Simulation summary

NbVTe4 (P-3m1) was studied in r2SCAN (remark: the magnetic order is undecided), where its net magnetization equals 0.29 μ_B/atom.
Sr3GdAl8O16 (P21) was studied in r2SCAN, where its net magnetization equals 0.00 μ_B/atom.
ZrMn3Si8B48 (Pm, monoclinic) was studied in r2SCAN (remark: the magnetic order is undecided), where its net magnetization equals 0.05 μ_B/atom.
Within r2SCAN, Sc3GeSe2 (Immm, orthorhombic) is found to have a net magnetization of 0.00 μ_B/atom.